{"compound": "HCOOH* → HCOO* + H* on Mo(111)", "method": "rev-vdW-DF2", "remark": "not checked against measurements", "reaction energy with each species adsorbed separately [eV]": -1.06}
{"compound": "reaction NH2* + NH* → NH3* + N* on N-terminated ε-TaN(10-11)", "method": "rev-vdW-DF2", "remark": "not checked against measurements", "reaction energy with each species adsorbed separately [eV]": 1.19}
{"compound": "a-Ta2O5 with a surface OH coverage of 4.7 per nm²", "system": "reaction O-H* + HfCl4 → O-HfCl3* + HCl, 1.27 nm² supercell", "method": "r2SCAN+rVV10", "remark": "not checked against measurements; one patch of a glass that a learned potential made; the slab has a lower form", "reaction energy with the products still adsorbed, referenced to the separated reactants [eV]": -1.77}
{"compound": "CCH2CH2CCCHCHC* → CCHCH2CCCHCHC* + H* on Ru(0001)", "method": "RPBE//rev-vdW-DF2", "remark": "not checked against measurements", "reaction energy with each species adsorbed separately [eV]": 0.02}
{"compound": "hydrogen loss from adsorbed CHNH (CHNH* → HCN* + H*) on the Ni/Si-terminated NiSi(010) slab with bulk axes b < a < c", "method": "rev-vdW-DF2", "remark": "not checked against measurements", "reaction energy with each species adsorbed separately [eV]": 0.29}
{"compound": "reaction Ti(N(CH3)2)3(Cp)* → Ti(N(CH3)2)3* + (Cp)* on Si-terminated C54-TiSi2(111)", "method": "rev-vdW-DF2", "remark": "this method puts whole depositions too far uphill; the surface itself rearranges", "reaction energy with each species adsorbed separately [eV]": -0.25}
{"compound": "the reaction SiCl2SiCl3* → SiCl3* + SiCl2* on Si-terminated TaSi2(10-12)", "method": "rev-vdW-DF2", "remark": "not checked against measurements", "reaction energy with each species adsorbed separately [eV]": -0.32}
{"compound": "methylated amorphous SiO2 (a model of SiOCH), with 2.8 Si-CH3 and 1.4 OH per nm²", "system": "reaction OH* + BuCCH → C6H9* + H2O (BuCCH = 1-hexyne), 1.45 nm² cell", "method": "optB88-vdW//r2SCAN+rVV10", "remark": "not checked against measurements; one patch of a glass that a learned potential made; the slab may have a lower form", "reaction energy with the products still adsorbed, referenced to the separated reactants [eV]": -0.17, "energy of the separated products relative to the separated reactants [eV]": 0.08, "byproduct desorption energy, E_des [eV]": 0.24}
{"compound": "Cu(100) with 1.0 Cl per nm² on its terrace", "system": "etch step *Cu + *Cl → CuCl(g) (the Cu is an adatom, and takes Cl from the terrace), 1.01 nm² cell", "method": "r2SCAN+rVV10", "remark": "not checked against measurements", "ΔE to the separated products [eV]": 3.40, "energy of reaction to the adsorbed products, desorption energy not included [eV]": 0.15, "reaction energy of the product desorption step [eV]": 3.25}
{"compound": "reaction Co(iPr-amd)* → Co(CH3CH(CH3)NC(CH3)NC(CH3)CH3)* + H* on Co/Si-terminated CoSi(100)", "system": "iPr-amd: N,N'-diisopropylacetamidinate", "method": "RPBE//rev-vdW-DF2", "remark": "this method puts whole depositions too far uphill", "reaction energy with each species adsorbed separately [eV]": 0.17}
{"compound": "the reaction WO2F* → WOF* + O* on Si-terminated tetragonal WSi2(112)", "method": "rev-vdW-DF2", "remark": "this method puts whole depositions too far uphill; the surface itself rearranges", "reaction energy with each species adsorbed separately [eV]": 0.07}
{"compound": "reaction Al(CH3CH(CH2)CH3)2(dmap)* → Al(CH3CH(CH2)CH3)2* + dmap* on Al/Ni-terminated NiAl(110)", "system": "dmap: 1-dimethylamino-2-propoxide", "method": "r2SCAN+rVV10//rev-vdW-DF2", "remark": "this method puts whole depositions too far uphill", "reaction energy with each species adsorbed separately [eV]": 0.38}